compound  symmetry  system  functional  defect formation enthalpy ΔH_f [eV]
AlAu₄Mg₂Sr  R-3m  neutral Al_Au center (13-fold site), 32-atom cell, from the pure elements  PET-OMat-S (machine-learned potential)  0.94